Calculated properties

| Formula | Symmetry | Case | Theory | ΔE_sub [eV] |
|---|---|---|---|---|
| AgCuZnGeTe4 | I-4 | Cd substituting for Zn, 1 in 5 | r2SCAN meta-GGA | -0.1 |
| Zr4CuAs | P4/mcc | gold at the copper position, substitution level 1/4 | DFT (PBEsol) | -1.0 |
| Hf2CrN3 | P-3m1 | Al substituting for Cr, 1 in 8 | r2SCAN meta-GGA | -0.4 |
| LaCu6In6 | C2/m | Au substituting for Cu (site 1 of 2), 1 in 12 | PET-OMat-S (machine-learned potential) | -0.6 |